{"formula": "monoclinic Si3Ge2Sn", "sg": "Cm", "case": "Mg_Sn defect (next to 4 Ge), 1 out of 6", "xc": "GGA-PBEsol", "remark": "doubtful", "substitution energy [eV]": 0.71}
{"formula": "monoclinic Cd4SiSe6", "sg": "Cc", "case": "In_Si defect, 1 out of 4", "xc": "GGA-PBEsol", "substitution energy [eV]": 1.56}
{"formula": "tetragonal TaRu2In", "sg": "P4/mmm", "case": "Pb_In defect, 1 out of 8", "xc": "r2SCAN+rVV10", "substitution energy [eV]": 1.83}
{"formula": "tetragonal CdHg2SeTe2", "sg": "I-4m2", "case": "vanadium replacing cadmium, 1 out of 5", "xc": "vdW-DF2", "remark": "doubtful: it includes the strain energy of another functional's geometry", "substitution energy [eV]": 0.71}